{"compound": "NiCoHfSi2", "space_group": "C2/m", "method": "DFT-PBEsol", "a [angstrom]": 10.30, "lattice parameter b [angstrom]": 3.690, "c-axis length [angstrom]": 7.381}
{"compound": "LuAlO3", "space_group": "R3m", "system": "Zn substituting for Lu, 1 in 7", "method": "DFT-PBE", "a [angstrom]": 3.348, "c-axis length [angstrom]": 17.72, "mean distance between the dopant and its 6 nearest neighbours [angstrom]": 2.175, "relative variation of the volume per atom [%]": -1.809}
{"compound": "CaHBr (calcium hydride bromide)", "space_group": "P4/nmm", "system": "sheet, 3 layers", "method": "r²SCAN+D4", "ionisation energy [eV]": 7.14}
{"compound": "ZnSiO3 (zinc metasilicate)", "space_group": "R32", "system": "Ga atom occupying a Si lattice site (GaSi), 1 in 8", "method": "PBEsol+D3(BJ)", "remark": "doubtful: it includes the strain energy of another functional's geometry", "substitution energy E_sub [eV]": 3.64}
{"compound": "Al4GaInN6", "space_group": "Cm", "method": "DFT (LDA)", "remark": "doubtful: it includes the strain energy of another functional's geometry", "ΔE_mix vs. Cmc21 GaAl2N3 and Cmc21 InAl2N3 [meV atom⁻¹]": 12.13}
{"compound": "(11-20) delta-tungsten mononitride surface", "space_group": "P-6m2", "system": "8.5 Å film", "method": "vdW-DF-C09", "remark": "doubtful: it includes the strain energy of another functional's geometry", "specific surface energy [J m⁻²]": 2.48}
{"compound": "ordered Si0.125Ge0.875", "space_group": "P3m1", "system": "neutral Ge-on-Si antisite (GeSi), 72-atom cell, Si-rich", "method": "DFT (r2SCAN)", "remark": "doubtful: it includes the strain energy of another functional's geometry", "energy of formation [eV]": -0.05}
{"compound": "AlCd2Pd", "space_group": "Pm", "method": "DFT-PBEsol", "a [angstrom]": 6.797, "lattice parameter b [angstrom]": 3.153, "c-axis length [angstrom]": 6.846, "ρ_calc [g/cm^3]": 8.146, "mean nearest-neighbor separation [angstrom]": 2.653, "β (conventional cell) [degrees]": 95.31}